{"compound": "Y2IrRh3Ge4", "space_group": "C222", "system": "In substituting for Ge (next to 1 Ge and 4 Rh), 1 in 12", "method": "HSE06", "DOS within ~0.4 eV of EF [states/eV per atom]": 0.302}